Simulation summary

When CaCuBi in F-43m is calculated with PBEsol, the a-axis lattice constant is 6.578 Å, the mass density is 7.296 g/cm^3, the average distance from each atom to its closest neighbor is 2.848 Å and the shortest interatomic distance is 2.848 Å.
When P$_{Se}$ (next to 1 As and 1 Se) in As$_2$Se$_5$ in Fdd2 (1 out of 20) is calculated with PBEsol, the average bond length at the dopant site (2 nearest neighbors) is 2.280 Å and the relative change in volume per atom is -4.248 %.
Experimentally, undoped Ca2SnO4 (Pbam) has a band gap of 5.05 eV. We ran HSE06 on Mn$_{Ca}$ in Ca$_2$SnO$_4$ in Pbam (1 out of 8) and found that its calculated widest band gap in the vicinity of the Fermi level is 3.354 eV, its calculated gap between the highest occupied and lowest unoccupied levels is 3.354 eV, its net spin magnetic moment per cell is 5 μB and its maximum local spin moment is 4.494 μB.
We ran PBEsol on a (100) slab of SrVCoP$_2$ in I$\bar{4}$m2 (film 7.6 angstroms in thickness) and found that its magnetization M is 0.12 Bohr magnetons per atom.